When mobile electrons in anti-CdI2-type Ta2C is calculated with r²SCAN with spin–orbit coupling (remark: The undoped crystal's own electrons and holes change the coefficient by 10 μV/K or more up to 10²¹ per cm³ at 300 K, up to 10²¹ at 600 K and up to 10²¹ at 900 K, and the second set's often at heavier doping and lower temperature too. Those values hang on the overlap, and on giving electrons and holes the same relaxation time. r2SCAN can close a real gap. HSE06 gives these bands no gap), the thermoelectric power at 300 K and a carrier density of 1e+18 cm⁻³ is -27 μV K⁻¹, the thermoelectric power at 300 K and a carrier density of 1e+19 cm⁻³ is -27 μV K⁻¹, the thermoelectric power at 300 K and a carrier density of 1e+20 cm⁻³ is -26 μV K⁻¹ and the thermoelectric power at 300 K and a carrier density of 1e+21 cm⁻³ is -24 μV K⁻¹.

We ran r²SCAN with spin–orbit coupling on electrons in La4Zr3O12 (space group P-1) and found that its peak τ-scaled power factor σS²/τ at 300 K is 8.9 ×10¹⁰ W/(m K² s), its peak τ-scaled power factor σS²/τ at 600 K is 15 ×10¹⁰ W/(m K² s) and its peak τ-scaled power factor σS²/τ at 900 K is 17 ×10¹⁰ W/(m K² s).

When DyVO4 (space group No. 141) (evaluated at temperature T = 600 K) is calculated with r²SCAN, the grain-interior phonon thermal conductivity parallel to a at 100 nm grain size is 3.1 W/m·K, the lattice thermal conductivity along the b axis within a single 100 nm grain is 3.1 W/m·K and the lattice thermal conductivity along the c axis within a single 100 nm grain is 4.0 W/m·K.

When CsErS2 (space group No. 166) (evaluated at temperature T = 600 K) is calculated with r²SCAN+rVV10, the median phonon MFP for thermal transport is 13 nm, the median group velocity v_g of the heat carriers is 2.0 km s⁻¹ and the median heat-carrier lifetime is 5.6 ps.

We ran r²SCAN and r²SCAN+rVV10 on Ba4Si2Te5Se3 (space group No. 1) (remark: signs depend on the cell's orientation) and found that its ionic contribution to the Pockels coefficient r53 is -0.26 pm/V, its ionic contribution to the Pockels coefficient r22 is -0.13 pm/V, its ionic contribution to the Pockels coefficient r31 is -0.06 pm/V, its ionic contribution to the Pockels coefficient r43 is -0.15 pm/V, its ionic contribution to the Pockels coefficient r21 is 0.73 pm/V and its ionic contribution to the Pockels coefficient r61 is -0.08 pm/V.

When MnCu3 (space group Pm-3m) is calculated with GGA-PBEsol, the bulk resistivity at room temperature is 15.0 uOhm cm.

When CuAsSe (space group No. 60) is calculated with r²SCAN (remark: without LO-TO splitting), the highest phonon wavenumber at q = 0 (without LO–TO splitting) is 275 1/cm.

When PtP2 (space group No. 58) (evaluated at temperature T = 300 K) is calculated with r²SCAN, the median phonon MFP for thermal transport is 270 nm, the median group velocity v_g of the heat carriers is 3.1 km s⁻¹ and the median heat-carrier lifetime is 76 ps.

When CaGeTe2 (space group No. 6) is calculated with r²SCAN and r²SCAN+rVV10, the max. EO coefficient r_ij is 53.3 pm/V, the max. electro-optic FOM (n³r) is 2738 pm/V and the largest electro-optic n³r normalised to the permittivity along the field is 80.4 pm/V.

When ordered Sc0.25Al0.75N (space group No. 8) is calculated with r²SCAN, the rms vibrational amplitude of Sc in the a direction at 298 K is 0.065 angstrom, the RMS atomic displacement (Sc, b axis, 298 K) is 0.058 angstrom, the root-mean-square displacement of scandium along the c axis at 298 K is 0.058 angstrom, the rms vibrational amplitude of Al in the a direction at 298 K is 0.061 angstrom, the RMS atomic displacement (Al, b axis, 298 K) is 0.060 angstrom and the root-mean-square displacement of aluminum along the c axis at 298 K is 0.059 angstrom.

When Ag2TeO4 (space group No. 12) (evaluated at temperature T = 300 K) is calculated with r²SCAN, the lattice thermal conductivity along the a axis is 3.2 W/m·K, the lattice thermal conductivity along [010] is 7.3 W/m·K and the lattice thermal conductivity along the c axis is 2.4 W/m·K.

When SrMoF7 (space group P21) is calculated with r²SCAN+U, the first-neighbor distance r(Mo–F) is 1.91 angstrom and the first-neighbor distance r(Sr–F) is 2.47 angstrom.

We ran r²SCAN on Y6UO12 (space group No. 148) and found that its highest polar LO phonon frequency is 670 1/cm.

We ran r²SCAN on NaCu3Te2 (space group No. 166) (remark: without LO-TO splitting) and found that its highest phonon wavenumber at q = 0 (without LO–TO splitting) is 176 1/cm.

When CsSb (space group No. 19) is calculated with r²SCAN+rVV10 and r²SCAN, the maximum TSM electromechanical coupling k² is 2.0 %, the maximum e_31,f is 0.17 C m⁻² and the energy-harvesting figure of merit FOM_max is 0.37 GPa.

We ran r²SCAN on BaAl(BO3)F2 (space group No. 190) and found that its vibrational frequency with the highest IR intensity is 1288 1/cm, its I_IR of the strongest band is 1381 km/mol, its total infrared absorption intensity is 4774 km/mol and its highest polar LO phonon frequency is 1384 1/cm.

When LiFe5O8 (space group No. 212) (evaluated at temperature T = 600 K) is calculated with r²SCAN+U, the frequency below which phonons contribute 50% of κ_L in 100 nm grains is 76 1/cm and the frequency below which phonons contribute 90% of κ_L in 100 nm grains is 134 1/cm.

We ran r²SCAN on 2H-AgInO2 (space group No. 194) and found that its highest polar LO phonon frequency is 640 1/cm.

When SrCo(AsO4)(OH) (space group No. 19) is calculated with r²SCAN+U and HSE06, the maximum longitudinal piezoelectric coefficient e_33* is 0.08 C m⁻², the maximum longitudinal piezoelectric strain coefficient is 0.9 pC/N, the largest shear piezoelectric strain coefficient is 2.5 pC/N, the unsigned hydrostatic piezo coefficient d_h is 0.0 pC/N, the max. longitudinal piezo voltage constant g is 11.7 mV m/N and the max. thickness-mode k² is 0.1 %.

When SrZnOS (space group No. 186) is calculated with HSE, the ε_inf is 4.18, the real part of the refractive index is 2.05, the n_max − n_min is 0.160, the below-gap reflectance is 0.118 and the electronic contribution to the polarizability is 9.42 Å³ per formula unit.

We ran r²SCAN with spin–orbit coupling on BaSi (space group No. 63) (remark: The undoped crystal's own electrons and holes change the coefficient by 10 μV/K or more up to 10²⁰ per cm³ at 300 K, up to 10²⁰ at 600 K and up to 10²¹ at 900 K, and the second set's often at heavier doping and lower temperature too. Those values, of which some even have their sign reversed, hang on the overlap, and on giving electrons and holes the same relaxation time. r2SCAN can close a real gap. HSE06 gives these bands no gap) and found that its a-axis electrical conductivity per relaxation time σ/τ of the undoped material at 300 K is 34 ×10¹⁸ per Ω m s, its a-axis electrical conductivity per relaxation time σ/τ of the undoped material at 600 K is 37 ×10¹⁸ per Ω m s, its a-axis electrical conductivity per relaxation time σ/τ of the undoped material at 900 K is 41 ×10¹⁸ per Ω m s, its b-axis electrical conductivity per relaxation time σ/τ of the undoped material at 300 K is 24 ×10¹⁸ per Ω m s, its b-axis electrical conductivity per relaxation time σ/τ of the undoped material at 600 K is 25 ×10¹⁸ per Ω m s and its b-axis electrical conductivity per relaxation time σ/τ of the undoped material at 900 K is 27 ×10¹⁸ per Ω m s.

We ran HSE06 with spin–orbit coupling on electrons in Cu2ScInO4 (space group P-3m1) and found that its thermoelectric power at 300 K and a carrier density of 1e+18 cm⁻³ is -418 μV K⁻¹, its thermoelectric power at 300 K and a carrier density of 1e+19 cm⁻³ is -227 μV K⁻¹ and its thermoelectric power at 300 K and a carrier density of 1e+20 cm⁻³ is -81 μV K⁻¹.

We ran r²SCAN on ZnRuSbO6 (space group P42nm) and found that its average frequency weighted by the Zn partial VDOS is 179 1/cm, its average frequency weighted by the Ru partial VDOS is 267 1/cm, its average frequency weighted by the Sb partial VDOS is 225 1/cm and its average frequency weighted by the O partial VDOS is 456 1/cm.

When hole carriers in Ga2TaSbO8 (space group No. 65) is calculated with r²SCAN with spin–orbit coupling, the thermoelectric power at 300 K and a carrier density of 1e+18 cm⁻³ is 557 μV K⁻¹, the thermoelectric power at 300 K and a carrier density of 1e+19 cm⁻³ is 360 μV K⁻¹, the thermoelectric power at 300 K and a carrier density of 1e+20 cm⁻³ is 174 μV K⁻¹ and the thermoelectric power at 300 K and a carrier density of 1e+21 cm⁻³ is 55 μV K⁻¹.

We ran r²SCAN+rVV10 on Rb6AuI3Br2 (space group No. 12) (remark: without LO-TO splitting) and found that its highest phonon wavenumber at q = 0 (without LO–TO splitting) is 95 1/cm.

We ran r²SCAN on AgGa5Se4S4 (space group P-42m) (at 600 K) and found that its frequency below which phonons contribute 50% of κ_L in 100 nm grains is 50 1/cm and its frequency below which phonons contribute 90% of κ_L in 100 nm grains is 113 1/cm.

We ran r²SCAN on BiTaO4 (space group Pnna) and found that its rms vibrational amplitude of O in the a direction at 298 K is 0.088 angstrom, its RMS atomic displacement (O, b axis, 298 K) is 0.091 angstrom and its root-mean-square displacement of oxygen along the c axis at 298 K is 0.102 angstrom.

We ran r²SCAN on SrAlB3O7 (space group No. 67) and found that its static dielectric constant ε_0 is 8.9.

When BaAu2SnS4 (space group C2221) (at 600 K) is calculated with r²SCAN+rVV10, the 100 × F_cubic/F_harmonic at classical thermal displacements is 28, the percentage contribution of four-phonon processes to the scattering of heat-carrying phonons is 20 and the wave-like tunneling share of κ_L in percent is 21.

We ran r²SCAN on La4O4Se2S (space group Amm2) and found that its max. EO coefficient r_ij is 10.3 pm/V, its max. electro-optic FOM (n³r) is 253 pm/V and its largest electro-optic n³r normalised to the permittivity along the field is 18.7 pm/V.

When RbSbB2O6 (space group No. 9) is calculated with r²SCAN, the single-crystal elastic constant C11 is 84.4 GPa, the single-crystal elastic constant C12 is 35.0 GPa, the single-crystal elastic constant C13 is 80.0 GPa, the single-crystal elastic constant C22 is 179 GPa, the single-crystal elastic constant C23 is 24.7 GPa and the single-crystal elastic constant C33 is 122 GPa.

When O'3-NaMnO2 (evaluated at temperature T = 300 K) is calculated with r²SCAN+U, the median phonon MFP for thermal transport is 18 nm, the median group velocity v_g of the heat carriers is 3.9 km s⁻¹ and the median heat-carrier lifetime is 4.4 ps.